First-principles data

Crystal; Symmetry; System; Method; Result
ordered Ga₀.₅Al₀.₅P; No. 156; +1% uniaxial strain along [11-20]; PBEsol; "ΔE vs. the undeformed cell 0.803 meV per atom; uniaxial stress σ (positive in tension) 1.280 GPa"
BeCd₂O₃; No. 44; -2.4% biaxial strain in the (001) plane; MACE-MPA-0+D3(BJ) (machine-learned potential); "ΔE vs. the undeformed cell 5.507 meV per atom; average in-plane stress (σ_xx + σ_yy)/2 (tensile > 0) -3.034 GPa"
Si₃C₂; No. 8; +1.6% biaxial strain in the (001) plane; PET-OMAD-S (machine-learned potential); "ΔE vs. the undeformed cell 4.765 meV per atom; average in-plane stress (σ_xx + σ_yy)/2 (tensile > 0) 3.999 GPa"
KNbO3; Amm2; -0.8% biaxial strain in the (010) plane; r²SCAN+D3(BJ)-ATM; "ΔE vs. the undeformed cell 1.855 meV per atom; average in-plane stress (σ_xx + σ_yy)/2 (tensile > 0) -2.899 GPa"
LiZnN; No. 216; +1% uniaxial strain along [111], other dimensions held; PBEsol; "ΔE vs. the undeformed cell 0.547 meV per atom; uniaxial stress σ (positive in tension) 2.184 GPa"
MgZnSSe; Pmm2; +2% biaxial strain in the (001) plane, other dimensions held; LAK; "ΔE vs. the undeformed cell 7.724 meV per atom; average in-plane stress (σ_xx + σ_yy)/2 (tensile > 0) 2.567 GPa"
chalcopyrite CdSiP₂; -; +2% biaxial strain in the (100) plane, other dimensions held; r2SCAN; "ΔE vs. the undeformed cell 9.372 meV per atom; average in-plane stress (σ_xx + σ_yy)/2 (tensile > 0) 3.389 GPa"
ordered InPSTe₂.₅Se₀.₅; No. 1; +1% uniaxial strain along [010]; r2SCAN; "ΔE vs. the undeformed cell 0.267 meV per atom; uniaxial stress σ (positive in tension) 0.259 GPa"
hexagonal-diamond Ge; -; +1% uniaxial strain along [1-100]; r2SCAN; "ΔE vs. the undeformed cell 0.981 meV per atom; uniaxial stress σ (positive in tension) 1.326 GPa"
SrZnO2; R-3m; -2.4% biaxial strain in the (0001) plane; PBEsol+D3(BJ); "ΔE vs. the undeformed cell 6.569 meV per atom; average in-plane stress (σ_xx + σ_yy)/2 (tensile > 0) -2.409 GPa"
AgTaCl₆; No. 148; -0.75% biaxial strain in the (0001) plane; PBEsol; "ΔE vs. the undeformed cell 0.253 meV per atom; average in-plane stress (σ_xx + σ_yy)/2 (tensile > 0) -0.232 GPa"
BC8 Si; -; +1% biaxial strain in the (111) plane, other dimensions held; r2SCAN; "ΔE vs. the undeformed cell 2.627 meV per atom; average in-plane stress (σ_xx + σ_yy)/2 (tensile > 0) 2.259 GPa"
ordered Al₀.₇₅Ga₀.₂₅P₀.₅As₀.₅; No. 38; -0.8% uniaxial strain along [100]; r2SCAN; "ΔE vs. the undeformed cell 0.568 meV per atom; uniaxial stress σ (positive in tension) -1.055 GPa"
B1 AlN; -; -3% biaxial strain in the (110) plane, other dimensions held; r²SCAN+rVV10; "ΔE vs. the undeformed cell 37.45 meV per atom; average in-plane stress (σ_xx + σ_yy)/2 (tensile > 0) -25.93 GPa"
ordered Ge₀.₆₂₅Si₀.₃₇₅; No. 160; +2.4% uniaxial strain along [11-20], other dimensions held; PBEsol; "ΔE vs. the undeformed cell 5.920 meV per atom; uniaxial stress σ (positive in tension) 3.571 GPa"
Al₅N₂P₃; No. 160; -2.4% uniaxial strain along [11-20]; PET-OMAD-S (machine-learned potential); "ΔE vs. the undeformed cell 3.289 meV per atom; uniaxial stress σ (positive in tension) -2.787 GPa"